DFT results

Formula; Space group; Case; Method; Result
BeCdSe₂(1 1 0) slab; No. 122; 6.0 Å film; HLE16; ionization energy 7.21 eV
matlockite-type BaFCl(1 0 0) slab; -; 8.7 Å film; DFT (r2SCAN); electron affinity 0.71 eV
ScIrO₄(0 1 0) slab; No. 14; 7.6 Å film; DFT (r2SCAN); calculated band gap 0.00 eV
Ti₅Ru(1 1 0) slab; No. 123; 8.5 Å film; DFT (r2SCAN); "mean distance to the nearest neighbour 2.626 Å; distance between the film's outermost nuclei 6.387 Å; shortest distance between two atoms 2.550 Å"
Sr2MgIr4Sn3; P-4m2; Al substituting for Sn (5-fold site), 16.7% Al; DFT (r2SCAN); "lattice constant a 4.416 Å; lattice constant c 10.98 Å; mean distance from the doped site to its 5 nearest neighbours 2.482 Å; change in volume per atom -1.890 %"
SrYZn2Ga2; P-3m1; neutral Ga-on-Zn antisite, 24-atom cell, from the pure elements; MACE-MPA-0 (machine-learned potential); formation energy -0.23 eV
CaLa₂Ag₆(10-10) slab; No. 191; 14.3 Å film; vdW-DF-cx; calculated band gap 0.00 eV
HfFe4Ge6; I-42m; Ti substituting for Hf, 1 in 4; hybrid DFT (HSE06); "calculated widest gap near the Fermi level 0.755 eV; calculated gap between filled and empty levels 0.755 eV"